{"formula": "tetragonal rutile O2Sn", "case": "substitutional silver impurity at the tin site, total spin moment of 1 μB in the 0 charge state and 2 μB in the -1 charge state", "xc": "DD-r2SCAN + one-dimensional multiphonon theory with HSE06 coupling", "remark": "from an extrapolated curve; other routes probably dominate; such values missed their lab check badly, and real capture can be far faster", "direct multiphonon hole capture cross-section at room temperature, charge state -1 [cm²]": 4.8e-21}
{"formula": "amorphous In-Ga-Zn-O (In:Ga:Zn = 3:2:1)", "case": "O atom (bonded to 1 In, 1 Ga and 1 Zn; 3.72 Å from the defect) at an O vacancy (charge +2; the missing O was bonded to 1 Ga and 3 Zn; nearest metals Zn at 2.4 Å, Zn at 2.5 Å, Zn at 2.6 Å, Ga at 2.7 Å and In at 3.1 Å)", "xc": "r²SCAN", "remark": "such values missed their lab check; a learned potential made the glass", "¹⁷O quadrupolar coupling constant C_Q [MHz]": 4.98, "quadrupolar asymmetry": 0.43}
{"formula": "(111) face of bare nickel", "case": "ordered monolayer of the alcohol C4H10O (R-OH → RO* + ½ H2, R = butyl), 5.5 molecules/nm², 2 per cell", "xc": "BEEF-vdW on rev-vdW-DF2 geometries", "remark": "not checked against measurements; uncertain by about 0.2 μB", "change in spin moment of the ferromagnetic slab upon adsorption [μB per molecule]": 0.1}
{"formula": "rutile GeO2", "case": "substitutional gallium impurity at the germanium site neighboring a substitutional aluminum impurity at the germanium site, charge 0, spin 1, about Cs symmetry, nucleus: O with 2 Ge at 1.86 to 1.88 Å and 1 Al at 1.87 Å, 2.62 Å from the atom with the most spin, mean of 2 alike", "xc": "r2SCAN on HSE06 geometries", "remark": "in a test radical the isotropic part was over 25% off the all-electron value", "isotropic hyperfine interaction with the oxygen-17 nucleus [MHz]": -3.25, "¹⁷O dipolar hyperfine coupling T (A∥ = a_iso + 2T) [MHz]": -4.21}